We ran DFT (r2SCAN) on Ba3In2As2P2 in C2, no. 5 and found that its relative permittivity εr (electronic contribution, averaged over directions) is 8.858 and its mean long-wavelength refractive index is 2.976.